Relaxed structures from a DFT study of these cases:
- C on O's site with added H near the interface of amorphous Al2O3 on amorphous InGaZn4O7
- C on O's site near the interface of amorphous Al2O3 on amorphous InGaZn4O7

They can include metastable forms and reference structures, such as a clean host or a free molecule. Learned potentials proposed many of the starting structures, and made any amorphous part.

A periodic cell (Al52CGa11HIn11O154Zn44, charge +2, net moment 1 μB), relaxed in HSE06:
274
Lattice="11 0 0 0 11 0 0 0 25.5228" pbc="T T T"
Al 3.684 1.381 0.031
Zn 3.655 4.436 0.021
O 5.61 3.949 0.149
Zn 0.614 1.366 0.176
O 8.607 7.766 0.161
Al 10.756 4.608 0.338
Zn 2.289 7.006 0.378
Zn 10.567 7.915 0.378
Zn 5.147 8.659 0.366
Ga 6.709 0.52 0.498
In 7.618 5.834 0.639
O 7.062 9.752 0.578
O 3.262 8.864 0.782
Zn 8.676 2.331 1.4
O 3.046 5.623 1.421
O 6.07 7.211 1.409
O 4.01 1.898 1.691
O 10.475 1.569 1.81
O 7.812 4.009 2.049
O 6.929 1.383 2.106
O 10.907 4.495 2.12
O 0.914 7.611 2.061
In 7.782 8.456 2.105
In 5.772 3.208 2.236
Zn 4.513 6.538 2.35
Zn 1.405 5.712 2.554
O 8.745 6.617 2.565
Zn 2.389 8.905 2.612
Zn 10.721 10.906 2.776
Ga 3.082 0.966 3.011
O 9.551 9.365 2.956
O 1.698 10.696 3.029
Zn 0.358 2.809 3.143
O 4.934 4.885 3.28
Zn 10.494 7.667 3.461
In 8.953 4.838 3.639
O 3.817 7.896 3.61
O 6.97 9.555 3.647
O 4.433 0.001 3.791
Zn 6.348 0.614 3.812
O 2.2 2.444 3.779
O 5.521 2.52 4.352
O 1.966 5.443 4.437
Zn 5.269 8.964 4.42
In 3.48 3.869 4.538
Ga 8.662 9.976 4.606
O 10.207 3.392 4.676
O 10.28 0.147 4.778
Zn 5.761 5.754 4.821
O 0.958 8.371 4.786
O 9.965 6.311 5.054
Zn 2.631 7.279 5.053
Zn 1.06 10.332 5.121
O 7.576 5.023 5.276
O 7.66 0.379 5.363
Zn 4.291 0.55 5.65
O 6.353 7.383 5.58
In 0.38 4.839 5.729
O 8.926 8.616 5.836
Zn 9.395 1.552 5.869
Ga 8.122 6.855 5.944
O 4.629 4.641 6.039
O 2.433 0.287 6.144
In 6.427 3.243 6.136
O 4.952 9.731 6.194
In 10.79 7.949 6.505
O 1.731 3.602 6.722
O 3.239 7.655 6.844
Zn 1.475 1.683 6.945
Zn 6.586 10.712 6.864
O 5.389 1.428 7.037
O 8.159 2.457 7.098
Zn 5.337 8.091 7.215
Zn 2.879 9.589 7.276
O 0.826 9.45 7.395
O 0.484 6.178 7.453
O 10.669 1.472 7.551
O 8.6 6.822 7.797
Zn 4.601 5.08 7.921
O 6.163 3.975 8.188
Zn 2.25 6.817 8.235
O 6.692 9.495 8.374
Zn 4.145 1.16 8.52
Zn 9.645 2.829 8.485
O 5.529 6.699 8.544
Zn 10.989 10.776 8.466
Ga 1.865 3.829 8.561
Zn 6.888 2.235 8.654
Zn 7.217 5.563 8.762
O 2.511 2.13 8.929
Zn 10.163 5.723 8.95
O 3.787 10.267 8.886
O 3.044 5.12 9.09
O 8.719 4.406 9.282
In 8.201 8.383 9.251
O 0.322 4.021 9.498
O 9.471 10.031 9.561
O 5.649 1.286 9.863
O 2.166 7.687 9.909
Zn 5.586 10.146 9.97
O 8.487 1.938 10.059
O 1.086 10.931 10.111
O 10.234 7.046 10.406
Zn 5.413 7.251 10.37
Ga 8.448 0.214 10.637
O 7.412 6.928 10.552
In 2.751 9.552 10.589
In 1.993 1.641 10.938
Ga 8.317 3.617 10.94
Zn 3.334 5.14 11.086
Ga 0.909 7.21 11.127
O 7.188 10.04 11.139
O 4.657 8.811 11.214
Zn 10.781 10.006 11.187
Ga 5.371 2.306 11.341
O 6.546 3.748 11.417
O 3.672 3.156 11.465
Zn 0.259 4.324 11.502
O 3.211 0.198 11.784
O 9.406 4.737 11.908
O 4.78 6.12 11.918
Zn 8.877 6.757 11.895
O 1.603 5.713 12.032
O 0.472 2.475 12.099
O 0.881 8.772 12.077
O 9.508 0.089 12.162
Zn 6.39 5.369 12.492
O 5.518 1.254 12.875
Ga 9.996 1.635 13.027
Zn 4.729 7.886 12.991
Zn 7.589 9.621 12.97
O 8.357 2.497 13.178
Al 3.947 0.463 13.335
O 8.901 8.183 13.325
Zn 3.851 3.275 13.438
Zn 9.01 4.401 13.842
O 7.705 5.819 13.771
O 3.003 7.579 13.836
Zn 10.818 8.557 13.754
Al 1.961 6.141 13.971
O 2.976 1.681 14.065
O 6.333 8.422 14.123
Zn 1.291 2.619 14.22
O 2.651 4.51 14.221
Ga 6.932 1.851 14.262
O 0.326 6.764 14.277
O 10.979 1.146 14.419
O 4.174 10.03 14.391
O 10.659 3.867 14.511
H 5.658 4.294 14.648
O 7.144 10.882 14.59
Al 7.836 7.368 14.768
O 1.178 9.629 14.844
C 5.567 3.215 14.862
Al 2.8 8.934 14.938
Al 5.785 9.814 15.267
Al 0.281 10.957 15.601
O 4.725 3.012 15.906
O 9.298 7.665 15.938
O 7.889 1.819 15.983
O 4.437 5.595 15.959
Al 0.2 6.821 16.049
O 9.643 10.335 16.044
Al 2.928 4.503 16.055
O 1.933 6.099 16.059
Al 8.054 0.088 16.192
Al 10.869 3.898 16.215
O 6.88 6.755 16.179
O 1.57 3.257 16.255
O 5.356 0.166 16.616
O 3.259 8.423 16.566
Al 6.007 5.366 16.726
O 6.745 9.189 16.695
O 10.351 5.486 16.812
O 0.908 0.588 17.032
O 7.505 4.384 17.057
Al 9.814 8.909 17.07
Al 4.933 1.765 17.187
O 0.462 8.254 17.152
O 9.897 3.026 17.322
Al 3.48 6.531 17.261
Al 1.667 2.007 17.533
Al 8.05 2.644 17.563
Al 8.816 5.436 17.694
Al 6.644 7.667 17.756
O 3.351 1.589 17.935
O 3.192 4.702 17.855
Al 2.041 8.695 17.889
O 7.745 0.1 17.951
Al 6.132 10.345 18.07
O 6.196 2.521 18.189
O 5.305 6.38 18.194
O 7.923 6.706 18.575
O 2.656 7.249 18.651
O 9.521 9.456 18.727
O 2.336 10.115 18.844
O 1.174 2.974 18.914
O 5.839 8.819 18.969
O 8.857 1.978 19.147
Al 10.278 3.12 19.165
O 9.277 4.644 19.24
Al 9 0.202 19.315
Al 3.412 0.434 19.297
O 5.18 0.245 19.379
Al 2.6 4.204 19.426
Al 5.815 3.162 19.774
O 1.266 5.316 20.049
Al 5.305 5.995 19.996
O 4.012 3.145 20.095
O 6.553 4.756 20.067
O 0.841 8.452 20.102
Al 10.108 8.555 20.105
Al 8.256 5.698 20.233
O 10.749 0.289 20.277
Al 2.153 6.981 20.333
Al 1.272 10.19 20.432
O 9.421 7.056 20.514
O 3.696 5.646 20.585
Al 5.06 8.708 20.579
O 7.821 10.82 20.62
O 2.505 0.491 20.808
Al 6.2 0.423 20.981
O 10.661 3.053 20.971
O 3.355 8.399 20.993
O 5.938 7.234 21.109
O 5.97 2.149 21.191
Al 0.701 4.394 21.421
Al 10.832 1.452 21.699
O 9.644 9.238 21.689
O 5.351 10.028 21.666
Al 4.269 2.697 21.865
O 2.319 3.776 22.042
O 8.446 5.615 22.074
O 1.922 6.654 22.125
Al 9.117 7.35 22.232
Al 8.49 10.504 22.267
O 1.036 10.111 22.362
O 9.314 1.155 22.544
Al 3.39 5.383 22.493
Al 2.422 0.361 22.603
O 4.032 1.185 22.773
O 4.798 4.141 22.806
Al 3.042 8.111 22.756
O 10.889 4.844 22.949
O 6.893 0.374 22.977
O 1.148 1.655 22.959
O 7.696 8.02 22.974
O 4.302 6.883 23.115
Al 6.055 7.271 23.057
Al 9.059 4.612 23.344
O 10.523 7.527 23.304
O 7.645 3.426 23.387
Al 10.7 9.35 23.381
Al 5.121 10.593 23.403
Al 7.966 1.706 23.542
O 3.327 9.883 23.499
Al 0.913 6.377 23.652
Al 1.731 3.309 23.78
O 9.034 9.978 23.927
Al 6.13 4.269 23.977
O 2.372 5.13 24.07
O 5.822 8.904 24.089
O 6.606 5.936 24.187
O 2.016 7.893 24.216
Al 7.758 8.919 24.561
O 3.108 2.776 24.751
Al 2.191 9.602 25.014
O 5.111 0.438 25.087
O 0.477 3.199 25.1
O 9.149 4.766 25.122
O 0.374 9.568 25.085
O 8.06 1.509 25.263
O 0.421 6.165 25.411
O 2.243 0.354 25.505

A periodic cell (Al52CGa11HIn11O154Zn44, charge +1), relaxed in HSE06:
274
Lattice="11 0 0 0 11 0 0 0 25.5228" pbc="T T T"
Al 3.679 1.37 0.037
Zn 3.648 4.43 0.018
O 5.603 3.939 0.147
Zn 0.613 1.357 0.192
O 8.605 7.762 0.153
Al 10.754 4.599 0.332
Zn 2.282 7.007 0.382
Zn 10.565 7.912 0.372
Zn 5.142 8.649 0.36
Ga 6.706 0.516 0.495
In 7.619 5.832 0.634
O 7.065 9.749 0.57
O 3.258 8.858 0.781
Zn 8.671 2.324 1.407
O 3.045 5.623 1.419
O 6.066 7.208 1.406
O 4.008 1.891 1.696
O 10.473 1.567 1.821
O 6.922 1.382 2.104
O 7.81 4.007 2.05
O 10.91 4.493 2.112
O 0.911 7.614 2.059
In 7.781 8.458 2.101
In 5.766 3.211 2.244
Zn 4.508 6.543 2.358
Zn 1.402 5.714 2.555
O 8.736 6.615 2.553
Zn 2.388 8.913 2.62
Zn 10.739 10.909 2.801
Ga 3.08 0.969 3.026
O 9.551 9.374 2.951
O 1.703 10.699 3.037
Zn 0.355 2.813 3.149
O 4.925 4.892 3.289
Zn 10.497 7.681 3.473
In 8.946 4.846 3.643
O 3.818 7.905 3.617
O 6.967 9.559 3.641
O 4.433 0.011 3.81
Zn 6.341 0.628 3.823
O 2.199 2.454 3.781
O 5.534 2.536 4.355
O 1.966 5.457 4.436
Zn 5.279 8.96 4.445
In 3.471 3.877 4.558
Ga 8.655 9.989 4.598
O 10.206 3.405 4.676
O 10.274 0.159 4.786
Zn 5.75 5.757 4.838
O 0.945 8.374 4.797
O 9.967 6.312 5.042
Zn 2.624 7.299 5.064
Zn 1.026 10.328 5.208
O 7.571 5.038 5.279
O 7.659 0.391 5.362
O 6.339 7.39 5.594
Zn 4.291 0.542 5.672
In 0.38 4.851 5.732
O 8.924 8.618 5.807
Zn 9.396 1.559 5.895
Ga 8.111 6.867 5.949
O 4.619 4.649 6.055
O 2.437 0.302 6.172
In 6.426 3.249 6.157
O 4.977 9.741 6.213
In 10.771 7.945 6.524
O 1.748 3.623 6.712
O 3.223 7.692 6.853
Zn 6.603 10.739 6.886
O 5.39 1.442 7.04
Zn 1.487 1.703 6.977
O 8.155 2.463 7.114
Zn 5.353 8.121 7.257
O 0.783 9.513 7.344
Zn 2.861 9.606 7.326
O 0.492 6.188 7.455
O 10.674 1.506 7.563
O 8.626 6.859 7.783
Zn 4.596 5.091 7.947
O 6.164 4.001 8.193
Zn 2.265 6.833 8.253
O 6.734 9.516 8.384
Zn 4.156 1.179 8.531
Zn 9.632 2.856 8.514
Zn 0.002 10.814 8.502
Ga 1.858 3.863 8.555
O 5.495 6.716 8.565
Zn 6.886 2.276 8.705
Zn 7.207 5.616 8.799
O 2.532 2.175 8.928
Zn 10.124 5.742 8.948
O 3.8 10.288 8.914
O 3.031 5.146 9.12
O 8.683 4.43 9.309
In 8.283 8.444 9.281
O 0.294 4.039 9.461
O 9.515 10.108 9.613
O 5.626 1.3 9.886
O 2.097 7.794 9.867
Zn 5.63 10.151 9.985
O 8.462 1.978 10.065
O 1.144 10.991 10.113
O 10.172 7.095 10.375
Zn 5.457 7.216 10.435
O 7.423 6.993 10.486
In 2.781 9.59 10.645
Ga 8.494 0.28 10.714
In 2.051 1.699 10.958
Ga 8.269 3.644 10.991
Zn 3.331 5.115 11.137
Ga 0.846 7.283 11.077
O 4.675 8.819 11.223
O 7.236 10.073 11.153
Zn 10.857 10.168 11.282
Ga 5.356 2.3 11.39
O 6.499 3.758 11.443
Zn 0.254 4.365 11.461
O 3.667 3.151 11.558
O 3.132 0.216 11.923
O 9.415 4.77 11.889
Zn 8.753 6.741 11.914
O 1.568 5.782 11.978
O 4.775 6.108 11.955
O 0.568 2.567 12.126
O 0.86 8.804 12.087
O 9.581 0.242 12.204
O 5.576 1.157 12.851
Zn 6.073 5.067 12.899
Zn 4.707 7.857 12.998
Zn 7.552 9.603 12.975
Ga 10.074 1.807 13.131
O 8.357 2.516 13.108
O 8.864 8.195 13.335
Al 3.984 0.505 13.41
Zn 4.094 3.451 13.628
O 7.673 5.858 13.687
Zn 10.771 8.553 13.735
Zn 8.979 4.477 13.806
O 2.954 7.579 13.81
Al 1.881 6.165 13.885
O 6.295 8.405 14.119
Ga 6.948 1.821 14.193
Zn 1.468 2.613 14.162
O 2.54 4.516 14.17
O 0.224 6.722 14.227
O 0.188 1.097 14.335
O 3.23 1.805 14.255
O 10.508 3.649 14.44
O 4.15 10.022 14.416
O 7.169 10.841 14.603
C 5.816 3.389 14.706
H 6.636 4.116 14.826
Al 7.76 7.341 14.773
Al 2.786 8.907 14.944
O 1.152 9.56 14.872
Al 5.764 9.804 15.263
Al 0.328 10.949 15.586
O 4.304 5.677 15.892
O 7.913 1.828 15.969
O 5.178 3.31 16.031
Al 2.769 4.626 16.017
O 1.815 6.151 16.042
Al 0.108 6.81 16.012
O 9.214 7.686 15.953
O 9.675 10.362 16.035
Al 10.78 3.821 16.132
O 6.828 6.578 16.144
Al 8.09 0.124 16.164
O 1.511 3.292 16.208
O 5.396 0.205 16.577
Al 5.87 5.129 16.588
O 3.228 8.411 16.579
O 10.23 5.427 16.666
O 6.574 9.059 16.683
O 0.964 0.602 17
Al 5.024 1.846 17.105
O 7.485 4.32 17.087
Al 9.785 8.923 17.064
O 0.403 8.216 17.161
O 9.916 2.957 17.319
Al 3.492 6.555 17.271
Al 1.709 2.04 17.476
Al 8.051 2.63 17.57
Al 8.744 5.423 17.646
Al 6.554 7.536 17.705
O 3.131 4.704 17.807
O 3.414 1.627 17.858
Al 1.991 8.67 17.886
O 7.74 10.986 17.903
Al 6.096 10.271 18.026
O 5.247 6.284 18.172
O 6.251 2.426 18.261
O 7.883 6.68 18.568
O 2.639 7.241 18.655
O 9.536 9.453 18.73
O 2.314 10.115 18.807
O 1.202 2.949 18.896
O 5.8 8.743 18.96
O 8.862 1.933 19.132
Al 10.288 3.092 19.134
Al 3.408 0.44 19.224
O 9.287 4.629 19.191
Al 8.981 0.165 19.295
O 5.159 0.169 19.358
Al 2.592 4.19 19.391
Al 5.83 3.14 19.788
O 1.268 5.296 20.045
Al 5.306 5.971 19.987
O 4.017 3.149 20.075
O 6.56 4.734 20.085
O 0.847 8.445 20.088
Al 10.116 8.542 20.097
Al 8.265 5.677 20.2
O 10.752 0.272 20.272
Al 2.158 6.964 20.334
Al 1.28 10.189 20.403
O 9.42 7.044 20.494
O 3.694 5.64 20.585
Al 5.049 8.687 20.57
O 7.805 10.801 20.608
O 2.525 0.484 20.771
Al 6.17 0.388 20.927
O 10.664 3.035 20.945
O 3.345 8.387 20.997
O 5.925 7.21 21.116
O 5.943 2.107 21.193
Al 0.707 4.367 21.41
Al 10.824 1.436 21.681
O 9.639 9.225 21.678
O 5.353 10.004 21.668
Al 4.245 2.684 21.851
O 2.327 3.751 22.039
O 8.459 5.595 22.054
O 1.919 6.636 22.123
Al 9.114 7.332 22.213
O 1.044 10.095 22.341
Al 8.477 10.492 22.257
O 9.305 1.145 22.53
Al 3.391 5.37 22.487
Al 2.423 0.347 22.572
O 4.019 1.176 22.773
O 4.794 4.123 22.8
Al 3.041 8.1 22.756
O 1.143 1.638 22.941
O 10.894 4.814 22.942
O 6.895 0.348 22.996
Al 6.052 7.256 23.047
O 7.696 8.001 22.967
O 4.296 6.869 23.122
Al 9.057 4.596 23.335
O 10.524 7.51 23.285
O 7.642 3.41 23.382
Al 10.7 9.336 23.36
Al 5.124 10.587 23.397
Al 7.963 1.688 23.541
O 3.326 9.873 23.497
Al 0.912 6.362 23.647
Al 1.725 3.29 23.775
O 9.036 9.963 23.913
Al 6.125 4.253 23.973
O 2.367 5.113 24.064
O 5.823 8.889 24.087
O 6.609 5.92 24.178
O 2.013 7.881 24.213
Al 7.755 8.911 24.55
O 3.097 2.764 24.758
Al 2.189 9.596 25.007
O 5.105 0.43 25.087
O 0.47 3.184 25.097
O 9.148 4.758 25.113
O 0.372 9.557 25.066
O 8.063 1.505 25.265
O 0.417 6.157 25.405
O 2.237 0.343 25.518

A periodic cell (Al52CGa11HIn11O154Zn44, charge +1), relaxed in HSE06:
274
Lattice="11 0 0 0 11 0 0 0 25.5228" pbc="T T T"
O 2.238 0.343 0.002
Al 3.681 1.368 0.045
Zn 3.65 4.425 0.029
Zn 0.615 1.354 0.216
O 5.605 3.936 0.153
O 8.611 7.763 0.162
Al 10.76 4.595 0.338
Zn 2.283 7.011 0.395
Zn 10.57 7.912 0.384
Zn 5.145 8.647 0.37
Ga 6.705 0.514 0.504
In 7.625 5.829 0.646
O 7.066 9.746 0.579
O 3.26 8.86 0.786
Zn 8.671 2.317 1.418
O 3.048 5.623 1.423
O 6.069 7.206 1.413
O 4.012 1.89 1.701
O 10.472 1.562 1.836
O 6.924 1.378 2.11
O 7.813 4.004 2.057
O 10.918 4.49 2.116
O 0.913 7.613 2.062
In 7.784 8.457 2.115
In 5.768 3.21 2.259
Zn 4.512 6.539 2.369
Zn 1.408 5.71 2.564
O 8.736 6.608 2.555
Zn 2.391 8.915 2.632
Zn 10.74 10.908 2.829
Ga 3.082 0.968 3.032
O 9.553 9.368 2.972
O 1.705 10.701 3.037
Zn 0.359 2.813 3.161
O 4.923 4.889 3.301
Zn 10.504 7.677 3.484
O 3.821 7.905 3.623
In 8.947 4.843 3.654
O 6.971 9.556 3.657
O 4.438 0.01 3.811
Zn 6.348 0.63 3.837
O 2.205 2.455 3.785
O 5.55 2.536 4.363
O 1.969 5.458 4.445
Zn 5.282 8.956 4.459
In 3.469 3.874 4.581
Ga 8.656 9.982 4.623
O 10.213 3.407 4.683
O 10.274 0.154 4.81
O 0.952 8.371 4.802
Zn 5.756 5.747 4.852
O 9.972 6.313 5.047
Zn 2.632 7.298 5.074
Zn 1.022 10.32 5.24
O 7.577 5.033 5.29
O 7.663 0.39 5.379
O 6.343 7.385 5.606
Zn 4.288 0.543 5.67
In 0.384 4.847 5.742
O 8.926 8.612 5.838
Zn 9.398 1.552 5.931
Ga 8.113 6.853 5.968
O 4.626 4.645 6.07
O 2.44 0.3 6.181
In 6.431 3.236 6.184
O 4.97 9.738 6.224
In 10.782 7.934 6.532
O 1.771 3.617 6.703
O 3.229 7.686 6.863
Zn 6.594 10.755 6.901
O 5.384 1.444 7.026
Zn 1.49 1.698 6.992
O 8.168 2.475 7.143
Zn 5.37 8.119 7.271
O 0.795 9.507 7.347
Zn 2.89 9.608 7.329
O 0.494 6.178 7.466
O 10.681 1.505 7.583
O 8.628 6.83 7.799
Zn 4.607 5.105 7.956
O 6.167 4.006 8.208
Zn 2.267 6.833 8.262
O 6.738 9.517 8.383
Zn 4.181 1.196 8.535
Ga 1.884 3.865 8.544
Zn 0.005 10.805 8.508
Zn 9.642 2.858 8.568
O 5.502 6.718 8.585
Zn 6.942 2.331 8.778
O 2.547 2.178 8.932
Zn 7.215 5.584 8.877
O 3.828 10.299 8.922
Zn 10.094 5.72 8.961
O 3.04 5.149 9.136
In 8.301 8.454 9.252
O 0.305 4.027 9.429
O 8.678 4.404 9.424
O 9.533 10.101 9.631
O 5.638 1.321 9.89
O 2.115 7.799 9.877
Zn 5.655 10.17 9.992
O 8.496 1.966 10.092
O 1.173 10.981 10.105
O 10.179 7.109 10.358
Zn 5.453 7.23 10.447
O 7.419 7.033 10.478
In 2.807 9.597 10.642
Ga 8.543 0.282 10.766
In 2.063 1.697 10.957
Ga 0.853 7.278 11.068
Ga 8.308 3.566 11.177
Zn 3.357 5.115 11.16
O 4.684 8.829 11.247
O 7.243 10.105 11.165
Zn 10.901 10.17 11.294
Ga 5.364 2.31 11.399
O 6.497 3.775 11.446
Zn 0.281 4.348 11.399
O 3.672 3.15 11.576
O 9.48 4.816 11.91
Zn 8.739 6.794 11.869
O 3.108 0.211 11.958
O 1.569 5.776 11.976
O 4.81 6.103 11.983
O 0.603 2.581 12.138
O 0.855 8.775 12.111
O 9.656 0.238 12.233
O 5.569 1.154 12.855
O 8.33 2.416 12.933
Zn 6.162 5.078 12.912
Zn 4.672 7.838 13.007
Zn 7.523 9.627 12.978
Ga 10.081 1.865 13.168
O 8.847 8.239 13.337
Al 3.987 0.5 13.428
Zn 4.123 3.466 13.64
O 7.748 5.912 13.694
Zn 10.737 8.556 13.719
Zn 9.504 5.091 13.849
O 2.897 7.557 13.804
Al 1.828 6.132 13.891
Ga 6.978 1.844 14.138
Zn 1.515 2.583 14.147
O 6.264 8.407 14.127
O 2.536 4.493 14.158
O 0.057 6.593 14.153
O 0.215 1.092 14.338
O 3.279 1.806 14.304
O 10.435 3.568 14.418
O 4.123 10.005 14.435
O 7.152 10.838 14.6
C 5.864 3.413 14.682
H 6.716 4.104 14.819
Al 7.723 7.373 14.772
O 1.112 9.499 14.895
Al 2.767 8.873 14.953
Al 5.75 9.804 15.27
Al 0.321 10.933 15.579
O 7.922 1.827 15.938
O 4.279 5.672 15.911
O 1.714 6.143 15.902
O 9.217 7.678 15.945
O 5.226 3.307 16.015
Al 2.715 4.658 16.007
Al 0.029 6.798 15.992
O 9.667 10.353 16.032
Al 8.083 0.122 16.145
Al 10.741 3.744 16.108
O 6.809 6.571 16.14
O 1.487 3.286 16.201
Al 5.877 5.095 16.544
O 5.388 0.187 16.582
O 10.174 5.373 16.596
O 3.211 8.365 16.587
O 6.593 9.053 16.682
O 0.967 0.584 16.992
Al 5.017 1.839 17.078
O 7.473 4.3 17.102
Al 9.776 8.921 17.07
O 0.377 8.17 17.176
O 9.907 2.912 17.331
Al 3.564 6.549 17.334
Al 1.703 2.029 17.465
Al 8.034 2.601 17.564
Al 8.731 5.394 17.644
Al 6.56 7.525 17.709
O 3.411 1.625 17.846
O 3.066 4.741 17.795
O 7.74 0.006 17.892
Al 1.968 8.639 17.894
Al 6.103 10.268 18.031
O 5.249 6.279 18.195
O 6.236 2.406 18.251
O 7.894 6.671 18.556
O 2.636 7.225 18.668
O 9.522 9.454 18.73
O 2.31 10.098 18.793
O 1.198 2.938 18.888
O 5.806 8.736 18.958
Al 10.28 3.077 19.141
Al 3.406 0.425 19.208
O 8.836 1.939 19.155
O 9.306 4.63 19.185
Al 8.973 0.17 19.3
O 5.154 0.153 19.361
Al 2.572 4.18 19.382
Al 5.829 3.134 19.776
Al 5.315 5.96 20.014
O 4.015 3.165 20.058
O 6.571 4.725 20.083
O 1.268 5.286 20.058
O 0.843 8.441 20.077
Al 10.11 8.543 20.097
Al 8.277 5.669 20.201
O 10.746 0.27 20.263
Al 2.164 6.954 20.349
Al 1.277 10.185 20.395
O 9.411 7.047 20.493
O 3.698 5.647 20.599
Al 5.052 8.683 20.573
O 7.796 10.793 20.607
O 2.522 0.478 20.756
Al 6.163 0.386 20.935
O 10.668 3.025 20.946
O 3.346 8.384 21
O 5.933 7.209 21.125
O 5.931 2.106 21.183
Al 0.711 4.354 21.422
Al 10.824 1.425 21.685
O 9.637 9.225 21.678
O 5.353 9.997 21.674
Al 4.235 2.691 21.844
O 2.337 3.74 22.043
O 8.47 5.587 22.054
O 1.921 6.635 22.131
Al 9.114 7.328 22.217
O 1.04 10.096 22.331
Al 8.472 10.488 22.258
O 9.303 1.139 22.529
Al 3.395 5.368 22.498
Al 2.424 0.344 22.563
O 4.017 1.175 22.759
O 4.8 4.123 22.799
Al 3.044 8.1 22.762
O 1.146 1.634 22.937
O 10.898 4.804 22.949
O 6.892 0.351 22.991
O 7.7 7.995 22.976
O 4.3 6.869 23.129
Al 6.055 7.255 23.059
Al 9.059 4.592 23.343
O 10.528 7.507 23.282
O 7.644 3.406 23.386
Al 10.7 9.334 23.36
Al 5.123 10.585 23.401
Al 7.965 1.683 23.547
O 3.323 9.874 23.497
Al 0.915 6.36 23.654
Al 1.729 3.282 23.783
O 9.034 9.962 23.914
Al 6.127 4.249 23.98
O 2.369 5.106 24.067
O 5.826 8.888 24.093
O 6.614 5.915 24.183
O 2.017 7.879 24.22
Al 7.759 8.908 24.56
O 3.106 2.76 24.759
Al 2.19 9.597 25.014
O 5.107 0.429 25.087
O 0.475 3.177 25.104
O 9.152 4.755 25.119
O 0.374 9.556 25.063
O 8.064 1.498 25.27
O 0.419 6.155 25.408
